Within PBEsol, MoPt2Ni (space group P4/mmm) (remark: doubtful: differences from other cells or methods may come from unequal k-meshes, smearings or other settings) is found to have a Hill shear modulus of 135.2 GPa, a Young's modulus (Voigt–Reuss–Hill average) of 348.3 GPa, a stiffness matrix element C11 of 510.2 GPa, a stiffness matrix element C12 of 126.0 GPa, a stiffness matrix element C13 of 201.7 GPa and a stiffness matrix element C33 of 391.4 GPa.
HfRuN2 (space group Pmma, #51) was studied in PET-OMAD-S (machine-learned potential), where its Hill shear modulus equals 112.0 GPa, its Young's modulus (Voigt–Reuss–Hill average) equals 296.2 GPa, its Voigt-Reuss-Hill Poisson ratio ν_VRH equals 0.323, its isotropic aggregate VP equals 5.931 km/s, its polycrystalline transverse sound velocity equals 3.036 km/s and its Debye temperature ΘD from the average sound velocity equals 462.2 K.
Within LDA, Ba2BiI (space group R-3m, #166) is found to have a cell volume per atom of 43 Å3/atom.
Within r²SCAN, Zr2WN3 (space group P-3m1) is found to have a D_calc of 9.981 g cm⁻³, an average nearest-neighbor distance of 2.231 angstrom, a lattice parameter a of 3.203 angstrom, a unit-cell edge length c of 7.647 angstrom and an average W-site bond length (6 nearest neighbors) of 2.189 angstrom.
Within PBEsol, β-bismuth tetratitanate (+2% biaxial strain in the (001) plane) is found to have a total energy per atom referenced to zero strain of 7.876 meV atom⁻¹ and a mean in-plane normal stress in the tension-positive convention of 5.149 GPa.
Within PET-MAD-S 1.6 (machine-learned potential), SrGe2BrCl5 (space group Cm, #8) (remark: doubtful: it includes the strain energy of another functional's geometry) is found to have a formation energy from the elements of -1.5 eV atom⁻¹.
Within SCAN, titanium monosilicide (space group Fm-3m, #225) is found to have a cell volume per atom of 16 Å3/atom.
Within mBEEF, Nb3Mo5 (space group Im-3m, #229) is found to have a cell volume per atom of 16 Å3/atom.